Within r2SCAN, Cd₃Be₁₂PoTe₁₄ (space group Imm2, no. 44) is found to have a D_calc of 5.41 g/cc, an E_hull (compound itself excluded from the hull) of 42 meV atom⁻¹ and an atomisation energy per atom of 3.19 eV/atom.
Th₂NiSi₄Te₂ (space group I4/mmm, no. 139) was studied in r2SCAN, where its D_calc equals 7.38 g/cc, its E_hull (compound itself excluded from the hull) equals 153 meV atom⁻¹, its atomisation energy per atom equals 5.12 eV/atom and its density of states at the Fermi energy equals 0.25 per eV per atom.
Within r2SCAN+U+rVV10, Cu2Ti5O12 (space group P21/c) is found to have a D_calc of 4.79 g/cc and an E_hull (compound itself excluded from the hull) of 68 meV atom⁻¹.
IrHgIn₂ (space group P4₂/mnm, no. 136) was studied in r2SCAN+rVV10, where its D_calc equals 11.66 g/cc, its E_hull (compound itself excluded from the hull) equals -36 meV atom⁻¹ and its atomisation energy per atom equals 3.64 eV/atom.
Within r2SCAN+rVV10, Nd₇B₈C₈Te₂SeS₂ (space group P1, no. 1) is found to have a D_calc of 6.16 g/cc, an E_hull (compound itself excluded from the hull) of 26 meV atom⁻¹ and a density of states at the Fermi energy of 0.14 per eV per atom.
Within r2SCAN+rVV10, LiSrCdAsS (space group P-3m1) is found to have a D_calc of 4.51 g/cc, an E_hull (compound itself excluded from the hull) of 32 meV atom⁻¹ and an atomisation energy per atom of 3.52 eV/atom.
BaInI3 (space group P21/c) was studied in r2SCAN, where its D_calc equals 4.71 g/cc, its E_hull (compound itself excluded from the hull) equals 30 meV atom⁻¹ and its atomisation energy per atom equals 3.08 eV/atom.
Within r2SCAN, CaY₇Ag₂GeSi₆As₃ (space group R3m, no. 160) is found to have a D_calc of 5.03 g/cc, an E_hull (compound itself excluded from the hull) of 35 meV atom⁻¹, an atomisation energy per atom of 4.85 eV/atom and a density of states at the Fermi energy of 0.32 per eV per atom.
Within r2SCAN+rVV10, GdZn₂RuN₁₆H₃₂Cl₈ (space group P2/m, no. 10) is found to have a D_calc of 2.67 g/cc, an E_hull (compound itself excluded from the hull) of 187 meV atom⁻¹ and an atomisation energy per atom of 3.42 eV/atom.
Within r2SCAN, LaPbGe (space group Cmcm, no. 63) is found to have a D_calc of 8.10 g/cc, an E_hull (compound itself excluded from the hull) of 49 meV atom⁻¹, an atomisation energy per atom of 4.23 eV/atom and a density of states at the Fermi energy of 0.40 per eV per atom.
Within r2SCAN, Ba₂Sc₈Mg₇Zr₁₆C₁₉ (space group R3̄m, no. 166) is found to have a D_calc of 4.47 g/cc, an E_hull (compound itself excluded from the hull) of 12 meV atom⁻¹, an atomisation energy per atom of 6.19 eV/atom and a density of states at the Fermi energy of 0.39 per eV per atom.
Sr₂₀O₈(AsO₃)₅(AsO₄)₃ (space group P1, no. 1) was studied in HSEsol, where its D_calc equals 4.57 g/cc and its E_hull (compound itself excluded from the hull) equals 50 meV atom⁻¹.